First-principles data

Task: estimate the RPBE result for the (110) surface of Rh3Cd2P [P4_132, cubic].
Answer: adsorption energy of intact H2O (RPBE) -0.28 eV

Q: What does RPBE give for the (0001) surface of Mg6CdBi [P-6m2, hexagonal]?
A: The adsorption energy of intact H2O (RPBE) is -0.25 eV.

Q: What does RPBE give for the (111) surface of Pt3Al [Pm-3m, cubic]?
A: The adsorption energy of intact H2O (RPBE) is -0.22 eV.

Task: estimate the RPBE result for the (0001) surface of CaNi5Pt42 [P-3m1, trigonal].
Answer: adsorption energy of intact H2O (RPBE) -0.55 eV

Q: What does RPBE give for the (301) surface of Pt8Al [I4/mmm, tetragonal]?
A: The adsorption energy of intact H2O (RPBE) is -0.38 eV.

Task: estimate the RPBE result for the (001) surface of WNi5Cu3 [Pmmn, orthorhombic].
Answer: adsorption energy of intact H2O (RPBE) -0.21 eV

Q: What does RPBE give for the (10-11) surface of Mn9Pd10Ge8 [R3m, rhombohedral]?
A: The adsorption energy of intact H2O (RPBE) is -0.34 eV.

Q: What does RPBE give for the (101) surface of Ni2Pt9CuZn3Al [Pmmm, orthorhombic]?
A: The adsorption energy of intact H2O (RPBE) is -0.26 eV.